First-principles data

Crystal & Space group & Method & Result \\
\hline
monoclinic C$_4$H$_{20}$MnN$_4$Te$_2$ & #15 & r²SCAN+rVV10 & second-order elastic constant C$_{46}$ -2.8 GPa \\
tetragonal La$_2$AgZn$_3$In$_4$ & #115 & r²SCAN & reflectivity at 450 nm 54 %; reflectivity at 550 nm 55 %; reflectivity at 633 nm 58 %; reflectivity at 650 nm 58 % \\
tetragonal NaInTe$_2$ & #140 & r²SCAN+rVV10 & electron density-of-states effective mass 0.25 m₀; N$_C$ (300 K) 3.1e+18 per cm³; energy separation to the next conduction band 2.21 eV; effective mass of holes 0.62 m₀; hole DOS effective mass 1.7 m₀; effective density of states at the valence band edge at 300 K 5.7e+19 per cm³ \\
cubic ScPtAuIn & #216 & r²SCAN & unscreened Drude plasma energy 6.39 eV; lowest bulk plasmon energy 12.10 eV; −Re(ε)/Im(ε) at a wavelength of 633 nm 1.3; total solar absorptance of an opaque surface 32 %; VLT (10 nm film) 50 %; average interband contribution to Im(ε) in the 800–2500 nm range 37 \\
Li3CaVN3 & R-3 & r²SCAN & electron density-of-states effective mass 15 m₀; N$_C$ (300 K) 1.5e+21 per cm³; energy separation to the next conduction band 0.00 eV; effective mass of holes 28 m₀; hole DOS effective mass 27 m₀; effective density of states at the valence band edge at 300 K 3.6e+21 per cm³ \\
monoclinic Y$_3$Fe$_4$CmO$_{12}$ & #6 & r²SCAN+U shifted to the HSE06 gap & index of refraction for b-polarized light (589 nm) 2.25; principal refractive index at 589 nm (6° from a) 2.28; index of refraction at 589 nm almost perpendicular to the ab-plane 2.30 \\
tetragonal NbV$_2$Ga$_2$ & #127 & r²SCAN & mean Bader effective charge Q$_B$ of Nb 0.48 e; mean Bader effective charge Q$_B$ of V 0.74 e; mean Bader effective charge Q$_B$ of Ga -0.98 e \\
tetragonal Ga$_2$SbSe$_4$ & #126 & r²SCAN+rVV10 & electron eff. mass (ab plane) 0.75 m₀; effective electron mass in the c direction 0.43 m₀ \\
monoclinic Au$_6$Zn$_2$Ga & #12 & r²SCAN & color coordinate L* 89; CIELAB a* (+ red, − green) 0.00; CIELAB yellow-blue coordinate b* 7; C* (CIELAB color) 7 \\
orthorhombic SrAgAl$_4$ & #63 & r²SCAN & spectral extent of optical hyperbolicity 0.00 eV; average interband contribution to Im(ε) in the 800–2500 nm range 48 \\
FeCl2F & Pnna & r²SCAN+U & closest Fe–F contact distance 1.98 Å; closest Fe–Cl contact distance 2.39 Å \\
tetragonal NiGa$_5$ & #140 & r²SCAN & ⟨V$_{Bader}$⟩(Ni) 13.5 Å^3; ⟨V$_{Bader}$⟩(Ga) 16.2 Å^3 \\
Ba3In2O5Te & P4/mmm & r²SCAN & n(Ba 5p) per atom summed over filled states 5.9; occupied Ba 5p band center relative to the valence band maximum -12.22 eV; n(In 5s) per atom summed over filled states 0.6; occupied In 5s band center relative to the valence band maximum -6.18 eV; n(In 5p) per atom summed over filled states 0.8; occupied In 5p band center relative to the valence band maximum -3.87 eV \\
tetragonal PbHg$_4$F$_{10}$ & #87 & r²SCAN & mean Bader effective charge Q$_B$ of Pb 1.66 e; mean Bader effective charge Q$_B$ of Hg 1.37 e; mean Bader effective charge Q$_B$ of F -0.71 e \\
C28H46Ni & P-1 & r²SCAN+rVV10 shifted to the HSE06 gap & absorption threshold for vertical transitions at α = 1 μm⁻¹ 4.41 eV; calculated optical absorption onset relative to E$_g$ 1.33 eV; absorption threshold for vertical transitions at α = 10 μm⁻¹ 4.46 eV; α$_{dir}$(589 nm) 0.00 per μm; ideal PCE at 0.5 μm absorber thickness (direct transitions only) 0.0 % \\
Rb3Ag2CaF9 & P-3m1 & r²SCAN & effective mass of electrons 4.20 m₀ \\
triclinic C$_{16}$H$_{32}$In$_2$N$_4$ & #2 & r²SCAN+rVV10 & ⟨V$_{Bader}$⟩(N) 10.9 Å^3; ⟨V$_{Bader}$⟩(H) 7.6 Å^3; ⟨V$_{Bader}$⟩(In) 22.3 Å^3; ⟨V$_{Bader}$⟩(C) 9.3 Å^3 \\
monoclinic C$_{12}$H$_{13}$NO$_3$ & #4 & r²SCAN+rVV10 & volume per atom 8.7 Å³/atom \\
Ag6TcF12 & R-3 & r²SCAN & D(E$_F$) 0.40 per eV per atom \\
orthorhombic SrRh & #62 & r²SCAN & E$_{form}$ -0.24 eV atom⁻¹ \\
monoclinic K$_2$Co$_3$(P$_2$O$_7$)$_2$·2H$_2$O & #14 & r²SCAN+U shifted to the HSE06 gap & refractive index n (λ → ∞) 1.61; clamped-ion dielectric permittivity ε(∞) 2.59; n at 589 nm 1.62; optical birefringence (λ → ∞) 0.011; double refraction for 589 nm light 0.011; Abbe coefficient 68 \\
monoclinic Na$_3$Tb$_2$YTe$_6$ & #12 & r²SCAN+rVV10 & electron effective mass along [010] 0.40 m₀; m$_e$* along a 0.40 m₀; effective electron mass along c* 0.62 m₀ \\
orthorhombic Zr$_4$Ni$_3$Ir & #25 & r²SCAN & rigidity modulus 37.7 GPa; Young's modulus (Y) 105 GPa; ν 0.39; crystal density 8.90 g/cm3; bulk modulus 155 GPa; elastic anisotropy (universal index) 3.3 \\
tetragonal RaBe$_2$As$_2$ & #139 & r²SCAN & n(As 4s) per atom summed over filled states 1.4; occupied As 4s band center relative to the valence band maximum -10.55 eV; n(As 4p) per atom summed over filled states 4.1; occupied As 4p band center relative to the valence band maximum -2.73 eV \\
orthorhombic K$_6$Po$_2$Se & #71 & r²SCAN with spin–orbit coupling & energy separation of the spin-split valence bands 0.00 meV; valence-band spin-splitting coefficient α 0.00 eV Å; SOC-induced conduction-band spin splitting 0.00 meV; linear spin-splitting coefficient of the conduction band 0.00 eV Å \\
monoclinic Tl$_3$SeBr & #12 & r²SCAN+rVV10 & effective mass of electrons 0.45 m₀ \\
Ti3Ni4Bi4 & I-42m & r²SCAN & E$_{form}$ -0.31 eV atom⁻¹ \\
monoclinic Am$_2$TiVO$_6$ & #12 & r²SCAN+U & absolute value of the spin moment μ$_S$ at the Am site (SOC included) 5.57 Bohr magnetons; absolute value of the spin moment μ$_S$ at the V site (SOC included) 1.59 Bohr magnetons \\
Mg2Zr2CuAgAu2 & P-4m2 & r²SCAN & reflectivity at 450 nm 40 %; reflectivity at 550 nm 50 %; reflectivity at 633 nm 48 %; reflectivity at 650 nm 48 % \\
triclinic (C$_4$H$_{10}$N$_2$)(C$_6$H$_6$O$_2$) & #2 & r²SCAN+rVV10 & rigidity modulus 7.0 GPa; Young's modulus (Y) 18.5 GPa; ν 0.31; crystal density 1.38 g/cm3; bulk modulus 13.8 GPa; elastic anisotropy (universal index) 6.6 \\
orthorhombic ScGaSi & #63 & r²SCAN & plasma frequency ω$_p$ 5.42 eV; RMS Fermi velocity 6.20 ×10⁵ m/s; figure of merit ρ$_{0λ}$ 11.7 ×10⁻¹⁶ Ω m²; minimum plasma energy ħω_p 3.92 eV; largest principal value of ω$_p$ 7.35 eV; ρλ product along the best axis 6.77 ×10⁻¹⁶ Ω m² \\
tetragonal TiPd$_5$Sb & #123 & r²SCAN & Ti 3d partial density of states at the Fermi level per eV per Ti atom 0.72; Pd 4d partial density of states at the Fermi level per eV per Pd atom 0.19; Sb 5s partial density of states at the Fermi level per eV per Sb atom 0.11; Sb 5p partial density of states at the Fermi level per eV per Sb atom 0.36 \\